First-principles data

We ran PBE+D3(BJ) on ordered In0.75Ga0.25Te0.25Se0.75 (Cm) (+2% strain applied along the [001] axis) and found that its mean atomic volume is 29.6 Å3/atom.